formula	space group	system	functional	remark	result
Pt2FeTa	No. 123	Fe-site Zn (Zn_{Fe}), substituted fraction x = 1/8	DFT (PBEsol)	-	unit cell dimension a 3.812 Å; unit cell dimension c 3.940 Å; average distance from the dopant site to its 12 nearest neighbors 2.765 Å; change in cell volume per atom 0.464 %
Mo11Ti	No. 65	(010) face, 6.6 Å thin film	DFT (PBEsol)	-	density of electronic states g(E) within roughly 0.2 eV on either side of the Fermi level 1.038 states/eV per atom
GaIn8Ca2	No. 65	In-site Ge (Ge_{In}) (site 3 of 3), substituted fraction x = 1/24	DFT-LDA	doubtful: it includes the strain energy of another functional's geometry	substitutional energy 0.4 eV
RuCoCu2Al5	Imm2	(010) surface, 6.2 Å film	MS-PBEl	-	total magnetic moment per atom 0.1 μ_B/atom
ZnCa4Sr3	No. 123	(110) face, 5.5 Å thin film	DFT (PBEsol)	-	density of electronic states g(E) within roughly 0.2 eV on either side of the Fermi level 1.203 states/eV per atom
GaCrNbC	No. 186	(11-20) face, 7.5 Å thin film	HSE06 hybrid DFT	-	total magnetic moment per atom 0.6 μ_B/atom
Ag3Pt	No. 221	-	HSEsol	-	density of electronic states g(E) within roughly 0.4 eV on either side of the Fermi level 0.235 states/eV per atom
SiO2	No. 1	Si-site Sb (Sb_{Si}) (site 1 of 4), substituted fraction x = 1/16	r2SCAN meta-GGA	doubtful: it includes the strain energy of another functional's geometry	substitutional energy 6.5 eV
ScBa2SbO6	No. 225	Sb-site Ge (Ge_{Sb}), substituted fraction x = 1/4	WC	doubtful: it includes the strain energy of another functional's geometry	substitutional energy 0.9 eV
NbHf2CN2	No. 107	(110) face, 4.5 Å thin film	HSE06 hybrid DFT	-	calculated bandgap 0.0 eV
CaZnSiGeN4	I-4	-	r2SCAN meta-GGA	doubtful	hole conductivity effective mass (directional harmonic mean) 1.662 m_e
ramsdellite TiO2	-	Ti-site Au (Au_{Ti}), substituted fraction x = 1/8	DFT (PBEsol)	-	substitutional energy 10.4 eV
Ga3IrCa	No. 107	(100) face, 4.2 Å thin film	optB88-vdW	-	work function 3.6 eV
MoV3	No. 71	(010) face, 12.8 Å thin film	DFT (PBEsol)	-	calculated bandgap 0.0 eV
Fe2Cu2Ba3O5Se2	No. 139	neutral antisite Fe on the Cu sublattice (Fe_{Cu}), 28-atom supercell	BEEF-vdW	not the ground state	density of electronic states g(E) within roughly 0.4 eV on either side of the Fermi level 0.395 states/eV per atom; spin polarization near the Fermi level -54.64 %; net μ_spin per cell 20.03 μ_B; maximum atom-resolved spin moment 3.373 μ_B
Sn4S7O	No. 160	-	MACE-MPA-0 (machine-learned potential)	-	compression modulus 48 GPa